Calculated properties

At the PBEsol ΔSCF on r2SCAN+rVV10 geometries level, an N atom (bonded to 2 C and Hf) of intact adsorbed Hf(NMe2)4 on hydroxylated (111) surface of MgO with a bridging OH coverage of 13.1 nm⁻² (coverage 1.09 per nm²) (remark: its lab check passed, but had no case like this) shows a BE(N 1s) relative to E_vac of the surface prior to adsorption (single-line experimental calibration) of 400.62 eV. According to PBEsol ΔSCF on r2SCAN+rVV10 geometries, a C atom (bonded to 3 H and Si; one of 2 alike) of intact adsorbed SiMe2(NMe2)2 on clean Al(111) (coverage 0.91 per nm²) (remark: its lab check passed, but had no case like this; the hole is probably overscreened in this small cell) has a binding energy of the C 1s photoemission line (zero at the Fermi level, calibrated using one measured line) of 285.03 eV. At the r2SCAN+rVV10 level, the band of the antisymmetric N-C stretch of CH3 bonded to N (mixed with the rock of CH3 bonded to N; the lower in wavenumber of 2 such; one mode per cell) at the reacting site after the step O-SiMe3* + ZrCp(NMe2)3 → O-Zr(C5H5)(NMe2)2* + SiMe3(NMe2) (earlier: SiMe3(NMe2) binds at O-H and loses NMe2 as HNMe2) on OH-terminated α-cristobalite SiO2(101) with 4.9 single Si-OH groups per nm² (1.6 nm² cell) (remark: the product may have lower forms) shows an average bond length for the stretching mode of 1.460 Å, a Cartesian force constant of the bonded pair projected onto the bond axis of 19.1 eV/Å² and a weight of the assigned motion in the band of 53 %. At the r2SCAN+rVV10 level, an O atom (in C6H14O3V; bonded to V) of the adsorbed product of the step O-H* + VO(OiPr)3 → O-VO(OiPr)2* + iPrOH on hydroxylated m-HfO2(-111) slab with 2.3 singly coordinated and 2.3 bridge-bonded OH groups per nm² of surface (coverage 0.76 per nm²) (remark: the product may have lower forms) shows a d_O-V of 1.59 Å and a vertical position with respect to the top non-H surface atom prior to adsorption of 2.3 Å. At the r2SCAN+rVV10 level, the reaction Si-O + NH3 → Si-NH2 + H-O of one molecule with one Si-O bond in amorphous phase of HfSiO4 (at one 1.6 Å bond picked for a low transition state, with the attacked Si bonded to 4 O, and the leaving O to 2 Si at an angle of 130° to the bond) (remark: a learned potential made the glass) shows a calculated zone-centre energy gap of the cell prior to the molecule's arrival of 4.79 eV and a calculated zone-center band gap of the supercell with the intact molecule next to the reaction site of 4.83 eV. According to harmonic transition-state theory on RPBE//rev-vdW-DF2, the decomposition of surface-bound CH3OH to surface-bound CH2OH and H on Ir(111) with 7.8 coadsorbed CO per nm² (1.03 nm² cell) (remark: the layer rearranges into a higher form than its reference, and a lower one may exist) has a 300 °C reverse rate constant per site at unit coverages, log10(k/s⁻¹) of 5.5 and a common logarithm of the reaction probability per surface collision from the gas phase at 300 °C, layer blocking not included of -20.3. At the rev-vdW-DF2 level, WF6 adsorbed on Si-terminated tetragonal WSi2(112) precovered with 3.2 N(CH3)2 per nm² (1.24 nm² cell) shows a net adsorbate charge (Bader partitioning of the electron density) of -1.48 e, a work function change upon adsorption, ΔΦ of 0.67 eV and a highest harmonic vibrational frequency of the adsorbate of 655 1/cm. At the DFT (r2SCAN) level, GaAs:Zr (F-43m, N_Zr = 6.9×10²⁰ cm⁻³, 3.12% of Ga sites) (periodic array of neutral dopants, at the undoped r2SCAN lattice, site symmetry -43m) (remark: not checked against measurements) shows a mean NN distance dNN of Zr of 2.594 Å, a displacement of the Zr atom from its ideal lattice site of 0.00 Å, a magnetic moment per dopant atom of 0.93 μB and an average nearest-neighbor distance of the replaced atom in the undoped crystal of 2.454 Å. At the DD-PBE0 on HSE06 geometries level, a complex of the hydrogen interstitial and a lithium atom occupying an aluminum lattice site in w-aluminium nitride (charge +1, spin 1, about Cs symmetry, nucleus: Al with 4 N at 1.86 to 1.94 Å and 1 Li at 2.54 Å, 1.94 Å from the atom with the most spin, mean of 2 alike) (remark: the ground state is unsure; the isotropic part lacks core polarization) shows a ²⁷Al isotropic hyperfine coupling constant of -11.9 MHz and a ²⁷Al anisotropic hyperfine constant b (A∥ = a + 2b) of 0.96 MHz. According to harmonic transition-state theory on r2SCAN+rVV10//rev-vdW-DF2, the reaction MoCp2Cl2* → MoCpCl2* + (Cp)* on Mo(110) precovered with 6.8 Cl per nm² (1.75 nm² cell) (remark: the same calculation in rev-vdW-DF2 missed its lab check on clean surfaces' barriers; the path may rise further; any barrier to entering the layer is left out; only an estimate, as no saddle converged; may be too fast, as any rise to the separated fragments isn't counted) has a common logarithm of the reaction probability per surface collision from the gas phase at 300 °C, layer blocking not included of -2.8. According to PBE0-D3(BJ)/SMD//B3LYP-D4, the aqueous cleavage of the Ge-Ge bond of GeH3-GeH3 (a cluster model of germanium) by F⁻ with NH4⁺ (3 further explicit waters, etchant at 1 mol/L, its parts already together, direct path with no adduct) (remark: this method missed its lab check; no saddle was found, so a constrained structure stands in for it) has a Gibbs free energy of the first transition state (Ge-F bond formation and Ge-Ge bond cleavage) relative to the separated reactants at 25 °C of 143.0 kJ/mol and a G(TS2) − ΣG(isolated reactants) for the Ge–O bond-forming step at 25 °C of 142.2 kJ/mol. At the r2SCAN+rVV10 level, the band of the rock of NH2 bonded to Si (one mode per cell) at the reacting site before the step N-HfCl2(NH2)* + NH3 → N-HfCl(NH2)2* + HCl (earlier: HfCl4 binds at N-H and loses Cl as HCl, then NH3 replaces the grafted group's Cl with NH2, releasing HCl) on (0001)-oriented β-Si3N4 with 6.0 NH2 and 6.0 NH surface species per nm² (1.5 nm² cell) (remark: not checked against measurements; less sure, as it couples to atoms that were held) shows an absolute IR intensity A per cell (E-field perpendicular to the surface) of 0.1 km/mol. According to DFT (PBEsol), the bromine interstitial in cubic boron monoarsenide (in the lowest form on its migration path) (remark: a rival form or path lies close; not checked against measurements) has a charge-state -1 relaxation volume, Fermi level pinned to the valence band edge of 26.2 Å3 and a charge-state -1 relaxation volume, Fermi level pinned to the conduction band edge of 27.3 Å3. At the RPBE//rev-vdW-DF2 level, the reaction NiCp(NO)* → Ni(cyclo[CCHCHCHCH])(NO)* + H* on Al/Ni-terminated NiAl(110) precovered with 12.8 Al per nm² (0.94 nm² cell) (remark: the surface itself rearranges; the barrier may be too low, as DFT didn't follow the whole path) shows an ETS − EIS, with the adsorbed reactant as initial state of 1.79 eV and an apparent activation barrier, referenced to the gas-phase reactant of 0.02 eV. According to ωB97M-V/SMD//B3LYP-D4, the aqueous Hf(OH)3-OHf(OH)3 + H3PO4 reaction (Hf–O cleavage, HfO2 cluster model) (2 further explicit waters, etchant at 1 mol/L, a path on which the metal first binds the new group) (remark: this method missed its lab check; in ωB97M-V/SMD it lies below a neighboring minimum, so is no barrier from that side; includes the metal's uptake of water; the metal may hold too few waters; forms with a further bridge, which can be much lower, were left out) has a Gibbs energy ΔG of transition state 2 (transfer of hydrogen) relative to the infinitely separated reactants at 25 °C of -86.6 kJ/mol and a G_rel (TS4, Hf-O formation, 25 °C, zero at separated reactants) of -135.9 kJ/mol. At the DD-PBE0 on HSE06 geometries level, a complex of a tin atom occupying a gallium lattice site and arsenic on the gallium site in zinc-blende gallium monoarsenide (charge 0, spin 1/2, about Cs symmetry, nucleus: As with 3 Ga at 2.43 to 2.45 Å and 1 As at 2.51 Å, 2.51 Å from the atom with the most spin, mean of 2 alike) (remark: the isotropic part lacks core polarization) shows an isotropic hyperfine coupling to arsenic-75 of 86.2 MHz and a b(⁷⁵As) (anisotropic hf term, A∥ = a + 2b) of 27.4 MHz.